Calculated properties

Calculations on a Br atom (in BBr2; bonded to B; one of 2 alike) of the adsorbed product of the step O-H* + BBr3 → O-BBr2* + HBr on (101)-oriented α-cristobalite SiO2 with a single-silanol surface concentration of 4.9 × 10¹⁴ cm⁻² (coverage 0.61 per nm²) with r2SCAN ΔSCF on r2SCAN+rVV10 geometries (remark: its lab check passed, but had no case like this; the product may have lower forms) yield a Br 3d5/2 core-level binding energy (CLBE, from the surface's pre-adsorption vacuum level, aligned to one measured peak) of 75.85 eV. With rev-vdW-DF2, we obtain for cyclo[CH(CH2CH3)CH2CH2CH2CH2] adsorbed on Al/Ru-terminated RuAl(110) a change in zero-point vibrational energy (ZPVE) upon adsorption of -0.09 eV, an adsorbate net charge from Bader charge analysis of -0.01 e, a Δφ on adsorption at 1.01 nm² per adsorbate of -0.79 eV and an upper end of the adsorbate's harmonic vibrational spectrum of 3025 cm-1. Calculations on the recoil ejection of HfCl from the surface of amorphous HfO2 with 6.7 OH per nm², then modified (OH replaced by Cl: 6.7 per nm²) (kick along the outward normal to the group HfCl as a whole with ligands that it shared with its neighbours, which has 3 Hf-O, 3 Hf-Cl and 1 Cl-Hf bonds to the surface and whose Hf lies 3.66 Å below the highest atom, 1.19 nm² cell at 0 K) with HSE06 on r2SCAN geometries (remark: not checked against measurements; a learned potential made the glass) yield an unrelaxed binding energy of HfCl (cost of removal as a neutral unit, all atoms fixed) of 19.07 eV. Calculations on the band of the C-C stretch of CH bonded to two C and Ru (mixed with the bend of CH bonded to two C and Ru; the 3rd highest in wavenumber of 3 such; one mode per cell) at the reacting site before the step C5H5* → C5H4* + H* (earlier: Cp is adsorbed alone) on bare Ru(0001) (1.0 nm² cell) with PBEsol (remark: not checked against measurements) yield an infrared intensity per cell for polarization perpendicular to the surface of 0.0 km/mol. With CCSD(T)//ωB97X-D3(BJ), we obtain for the gas-phase reaction between AlCl3 and GeH3 yielding AlCl2 and GeH3Cl by abstraction (remark: the same calculation in ωB97M-V missed its lab check on activation energies; its basis overbinds saddles with such heavy atoms, so the barrier is probably too low) an enthalpy of the doublet transition state relative to the separated reactants at 298 K of 89.0 kJ mol⁻¹. Calculations on an O atom (bonded to 1 In and 2 Ga; 3.04 Å from the defect) at interstitial H (charge -1; as a hydroxyl; nearest metals Ga at 2.4 Å, Ga at 2.7 Å, In at 2.7 Å, Ga at 2.8 Å and In at 3.2 Å) in amorphous In-Ga oxide (In:Ga = 1:5) with LAK on r2SCAN geometries (remark: such values missed their lab check; a learned potential made the glass; it may ionize in a larger cell; metals trap two of the electrons, and in HSE06 such forms are almost never as stable as charge +1; the sign means little, as η is near 1) yield a ¹⁷O quadrupole coupling constant (C_Q) of -4.09 MHz. Calculations on O added to a regular As-As bond near the interface of Al2O3 on the As-terminated (001) face of In0.5Ga0.5As (1.2 Å into the In0.5Ga0.5As from interface 1, the upper As-terminated (001) face of In0.5Ga0.5As against Al2O3) with HSE06 (remark: one site in one model; the passivant doesn't stay bonded at the defect; the defect moves or rebonds away from this site) yield a total spin magnetic moment (q = -2) of 0.00 μ_B, a closest-neighbor bond length of the O atom, to Al, charge state -2 of 1.721 Å and an IAO charge of the O atom, charge state -2 of -0.94 e. With r2SCAN-D4//ωB97X-D3(BJ), we obtain for the gas-phase protolysis Pt(MeCp)(CH3)3 + CH3CH2OH → Pt(CH3CH2O)(MeCp)(CH3)2 + CH4 (remark: the same calculation in ωB97M-V missed its lab check on activation energies) an enthalpy barrier at 298 K with respect to the free reactants on the singlet potential energy surface of 140.6 kJ mol⁻¹. Calculations on cadmium impurity on a silicon site at a pure-edge Lomer dislocation in Si [Fd-3m, No. 227] (Burgers vector 1/2⟨110⟩, line along ⟨110⟩, glide plane (001), core structure: 5/7 ring, one defect per 15.4 Å of line) with HSE06 on r2SCAN geometries (remark: the same calculation in r2SCAN missed its lab check; the crystal between the cell's cores is strongly sheared) yield a defect–dislocation binding energy for q = -1, positive for attraction of 1.84 eV and a defect–dislocation binding energy for q = -2, positive for attraction of 1.98 eV. With LDA on r2SCAN+rVV10 geometries, we obtain for an unsupported (001) nanosheet comprising 6 cationic layers of m-ZrO2 (P21/c) (2×1 cell, bare, doped with 2 N for O and 1 O vacancy per 54 Å² cell, dopants in the second cation layer) (remark: not checked against measurements; includes a move of the O vacancy to the surface) an E_sol (NH3 in, H2O out) of 2.852 eV per N and a doping-induced change in the vacuum level difference (dopant-side surface minus opposite surface) of -1.14 eV. Calculations on *Ir(CH2CHCH2)2 → *Ir(CH2CHCH2)(CH2CHCH) + *H over Ir(100) with r2SCAN+rVV10//rev-vdW-DF2 (remark: the same calculation in rev-vdW-DF2 missed its lab check) yield a forward activation barrier from the adsorbed reactant of 0.31 eV. Calculations on Br migration by the interstitial mechanism in IrSi [Pnma] (at rest Br takes a site of Si and pushes that atom out, at the highest saddle for diffusion along [010], Br next to 4 Si and 4 Ir, host Si displaced off the lattice sites) with r2SCAN yield a lower Br vibrational frequency ħω normal to the jump path in a rigid host lattice of 20 meV and an energy ħω of the higher of the two Br modes transverse to the diffusion path (frozen lattice) of 29 meV. Calculations on substitutional Ta on the Al site at the Σ3 (112)[1-10] symmetric tilt grain boundary of CsCl-type RhAl (one solute atom per 0.87 nm²) with RPBE (remark: not checked against measurements) yield a solute-induced change in the work of separation per solute atom in the Rice-Wang model, lowest-energy site on either fracture surface (negative = embrittling) of -0.21 eV. With r2SCAN, we obtain for an O atom (bonded to 2 Ga and 1 Zn; 3.76 Å from the defect) at interstitial H (charge +1; as a hydroxyl; nearest metals Ga at 2.6 Å, In at 2.7 Å, In at 2.7 Å, Ga at 3.0 Å and Zn at 3.4 Å) in amorphous form of InGaZnO4 (remark: not checked against measurements; a learned potential made the glass; includes a lasting rearrangement of the glass; without the cell's charged background, about 0.2 eV higher per unit of positive charge; with the core hole its sign may differ) an initial-state O 1s core-level binding energy shift relative to the O average in the defect-free film of 0.20 eV and a change in the atom's initial-state O 1s binding energy on introducing the defect of -0.07 eV. Calculations on HF-mediated Ge–O bond scission in the SiGe model cluster GeH2(SiH3)-OH in water (3 further explicit waters, etchant at 1 mol/L, associative path) with ωB97M-V/SMD//B3LYP-D4 (remark: this method missed its lab check; the change with temperature is unreliable) yield a log10 of the reaction rate per bond in 1/s from the Eyring equation at 80 °C with 1 M etchant of 2.3. Calculations on the band of the Al-O stretch of OH bonded to two Al (4 modes per cell) at the reacting site after the step O-H* + MoOCl4 → O-MoOCl3* + HCl on hydroxylated (0001) surface of α-Al2O3 at a bridging OH coverage of 15.3 nm⁻² (1.4 nm² cell) with PBEsol (remark: not checked against measurements; the product may have lower forms; less sure, as it couples to atoms that were held) yield an infrared intensity per cell for polarization perpendicular to the surface of 8.7 km/mol. Calculations on interstitial O in the SiO2/Si(110) interface region (1.7 Å into the Si from interface 1, bonded to 2 Si at charge 0, bonded to 2 Si at charge -2, Fermi level at the VBM of Si, against O2 molecules) with r2SCAN (remark: one site in one model; the defect moves or rebonds away from this site; not checked against measurements) yield a defect formation energy E_f for q = 0 of -3.40 eV. With PBEsol, we obtain for the band of the symmetric C-H stretch of CH3 bonded to three Mo (one mode per cell) at the reacting site before the step Me* + H* → CH4 (earlier: CH4 dissociates at a bond to H) on pristine Mo(110) slab (1.1 nm² cell) a mean bond distance of the stretching bonds of 1.136 Å. Calculations on an O atom (bonded to 2 In and 2 Zn; to 2 In and 1 Zn without the defect; 3.49 Å from the defect) at interstitial H (charge -1; as a hydroxyl; nearest metals Zn at 2.7 Å, In at 2.7 Å, In at 3.1 Å, Zn at 3.2 Å and Ga at 3.3 Å) in a-InGaZnO (In:Ga:Zn = 1:4:1) with r2SCAN (remark: such values missed their lab check; a learned potential made the glass; metals trap two of the electrons, and in HSE06 such forms are almost never as stable as charge +1) yield a ¹⁷O quadrupole coupling constant (C_Q) of 1.71 MHz and an asymmetry parameter of the nuclear quadrupole interaction of 0.59. With r2SCAN, we obtain for Ti migration by the interstitial mechanism in NiSi2 [Fm-3m] a titanium Bader net charge in the minimum-energy state of 1.08 e, a local magnetic moment on Ti in the most stable configuration of 0 μ_B, a relaxation volume in the lowest-energy state of 12.9 Å^3, a shortest Ti–Si interatomic distance in the most stable configuration of 2.46 Å and a shortest Ti–Ni interatomic distance in the most stable configuration of 2.79 Å. With DD-PBE0 on HSE06 geometries, we obtain for the (Al_Zr + Al_Zr) complex in HfZrO4 [Pc, No. 7] (polar orthorhombic phase, Hf and Zr in alternate (001) planes, charge -1, spin 1/2, about C1 symmetry, nucleus: Zr with 7 O at 2.04 to 2.32 Å, 3.55 Å from the atom with the most spin) (remark: this charge is never the stable one; the isotropic part is numerically unsure by about 3 MHz; the isotropic part lacks core polarization) a ⁹¹Zr isotropic hyperfine coupling constant of 4.24 MHz. Calculations on the reaction of SnF3(OSi(OH)3) with HF in water to yield Si(OH)4 and SnF4 (undissociated molecules at 1 mol/L in pure water, no explicit solvent) with ωB97M-V/C-PCM//B3LYP-D4 (remark: checked against only a few measurements) yield a Δ_rG(25 °C) of -2.1 kJ mol⁻¹. Calculations on the Cd_Ti defect in antiferrodistortive SrTiO3 (charge -1, spin 1/2, about C1 symmetry, nucleus: O with 1 Ti at 1.91 Å, 1 Cd at 2.22 Å and 2 Sr at 2.45 to 2.51 Å, 2.24 Å from the atom with the most spin) with DD-PBE0 on HSE06 geometries (remark: this charge is never the stable one; some of the distortion may be the host's own) yield a ¹⁷O isotropic hyperfine coupling constant of -36.6 MHz, an electron–nuclear dipolar coupling constant T for ¹⁷O (A∥ = A_iso + 2T) of -66.3 MHz, a ¹⁷O C_Q of -8.38 MHz and an atomic spin population (Voronoi partitioning) of 0.411 electrons. Calculations on gaseous La(iPr-fmd)3 (name: tris(N,N'-diisopropylformamidinato)lanthanum) with ωB97M-V//ωB97X-D3(BJ) (remark: not checked against measurements) yield an IP_vert of 7.17 eV and an adiabatic ionization potential of 6.76 eV.